Computed values

BaSrCrNbO₆ in F4̄3m by MACE-MPA-0 (machine-learned potential) (remark: not the ground state; doubtful: the cell and its end members may not have kept one structure) → energy of mixing from Ba2CrNbO6 and Sr2CrNbO6 in the Fm-3m structure 4.860 meV/atom